Computed values

monoclinic ordered LuTa0.5Nb0.5O4 [P2, #3] by r²SCAN => m_h* (harmonic average over directions) 2.135 m₀
rhombohedral ordered Ge1.5Si1.5N4 [R3, #146], +1.5% [0001] uniaxial strain by RPBE (remark: doubtful) => m_h* (harmonic average over directions) 1.365 m₀
ScSbO4 [Cmmm], +1.8% shear strain between [001] and [010] by mBJ (remark: doubtful: the differences between the cells may be largely numerical noise or rounding) => m_h* (harmonic average over directions) 2.237 m₀
tetragonal BTO [P4mm, #99], under biaxial strain of -1.5% in the (100) plane by LAK => m_h* (harmonic average over directions) 1.226 m₀, elastic strain energy 4.929 meV per atom, average in-plane stress (tensile positive) -3.820 GPa
tetragonal ordered AlSb0.5As0.25P0.25 [P-42m, #111] by PBE+D3(BJ) => m_h* (harmonic average over directions) 0.202 m₀
triclinic AlScGa2O6 [P1, #1], (100) biaxial strain, ε_∥ = +1.5%, ε_⊥ = 0 by LDA => m_h* (harmonic average over directions) 3.404 m₀
WO3 [P4/nmm] by r2SCAN+rVV10 (remark: doubtful) => m_h* (harmonic average over directions) 1.660 m₀
rhombohedral MnSe (manganese(II) selenide) [R-3m, #166] by r²SCAN => m_h* (harmonic average over directions) 0.305 m₀, largest single-site spin moment (m_max) 4.371 μB
monoclinic ordered Sc0.5In0.5N [C2/m, #12] by WC => m_h* (harmonic average over directions) 0.535 m₀
hexagonal YLaBr3Cl3 [P-6, #174], (0001) biaxial strain, ε_∥ = +2.25%, ε_⊥ = 0 by PBE (remark: doubtful) => m_h* (harmonic average over directions) 1.085 m₀
orthorhombic Cu2TlBr3 [Cmcm, #63], using the CsCu2Br3 cell parameters by AM05 => m_h* (harmonic average over directions) 2.429 m₀
orthorhombic SnAl2O5 [Pnma, #62] by PBEsol => m_h* (harmonic average over directions) 4.000 m₀
monoclinic ordered Hf0.5Ti0.5O2 [P2_1/m, #11] by GLLB-SC (remark: doubtful) => m_h* (harmonic average over directions) 1.764 m₀
tetragonal VGaCu2Se4 [I-4, #82] by PBEsol (remark: doubtful: the gap is so narrow that the bands may be inverted) => m_h* (harmonic average over directions) 1.016 m₀
monoclinic AlGaInN3 [Cm, #8], under biaxial strain of +1.2% in the (010) plane by revPBE => m_h* (harmonic average over directions) 0.446 m₀
trigonal Zn6S5Se [P3m1, #156], under biaxial strain of -1.5% in the (0001) plane by PBEsol => m_h* (harmonic average over directions) 0.397 m₀, elastic strain energy 4.701 meV per atom, average in-plane stress (tensile positive) -2.408 GPa
rhombohedral ordered AlTe0.25Se0.5S0.25 [R3m, #160] by PBE+D3(BJ) => m_h* (harmonic average over directions) 0.310 m₀
beta-sodium hydrogen sulfate, sheared by +1.2% between the [100] and [010] axes by PBE (remark: doubtful) => m_h* (harmonic average over directions) 8.280 m₀
trigonal GeSi5C6 [P3m1, #156], at 4 GPa by GFN1-xTB (tight binding) => m_h* (harmonic average over directions) 1.055 m₀
YScSi2O7 [C2] by rVV10 (remark: doubtful) => m_h* (harmonic average over directions) 2.248 m₀
hexagonal GaB3N2P2 [P-6m2, #187] by vdW-DF-cx => m_h* (harmonic average over directions) 0.210 m₀
tetragonal ordered Hf0.5Zr0.25Ti0.25S2 [P-42m, #111] by mBJ (remark: doubtful) => m_h* (harmonic average over directions) 0.748 m₀
KCuZrS3 [Cmcm], +2% biaxial strain in the (100) plane by LDA => m_h* (harmonic average over directions) 0.443 m₀, elastic strain energy 6.145 meV per atom, average in-plane stress (tensile positive) 2.386 GPa
rhombohedral Sn2ZrN4 [R3m, #160] by rev-vdW-DF2 => m_h* (harmonic average over directions) 1.224 m₀